DFT results

compound  symmetry  case  measured  theory  remark  surface energy per unit area [J m-2]
wolframite-type MnMoO4  P2/c  (001) surface, 9.9 Å film  -  MACE-MPA-0 (machine-learned potential)  not the ground state  0.71
Ti$_{4}$CoAlN$_{2}$(11$\bar{2}$0) slab  P$\bar{6}$m2, #187  film 7.3 angstroms in thickness  -  PET-OMat-S (machine-learned potential)  -  2.04
ordered Ta$_{0.25}$Nb$_{0.75}$(110) slab  Fm$\bar{3}$m, #225  film 4.7 angstroms in thickness  -  DFT (PBE)  -  2.18
baddeleyite-type TiO2  P21/c  (001) surface, 7.4 Å film  TiO2 (rutile, P42/mnm): mean surface energy = 2.2 J/m² (surface enthalpy)  r2SCAN meta-GGA  doubtful: it includes the strain energy of another functional's geometry  0.92
fluorite-type SrF$_{2}$(110) slab  -  film 10.0 angstroms in thickness  SrF2 (fluorite, Fm-3m): surface energy = 0.42 J/m² (controlled cleavage)  DFT (PBE)  -  0.68
ordered Mg$_{0.25}$Zn$_{0.75}$O(010) slab  Amm2, #38  film 3.8 angstroms in thickness  -  MACE-MPA-0 (machine-learned potential)  doubtful: the cell's symmetry or starting geometry may have kept it from a lower structure  2.34
zircon-type HfSiO$_{4}$(110) slab  -  film 9.3 angstroms in thickness  -  MACE-MPA-0+D3(BJ) (machine-learned potential)  -  1.57
α-Mg3Bi2  P-3m1  (11-20) surface, 9.3 Å film  -  WC  doubtful: it includes the strain energy of another functional's geometry  0.51
BN  F-43m  (110) surface, 9.0 Å film  -  revTPSS  doubtful: it includes the strain energy of another functional's geometry  2.90
Ag2CO3  P21/m  (001) surface, 9.8 Å film  -  r2SCAN meta-GGA  -  0.46
zinc-blende GaAs  F-43m  (110) surface, 4.0 Å film  surface energy = 0.87 J/m² ((110) face, fracture energy, fracture experiments)  AM05  -  0.51
ferroelectric LiTaO3  R3c  (11-20) surface, 5.1 Å film  -  DFT (PBE)  doubtful: it includes the strain energy of another functional's geometry  0.98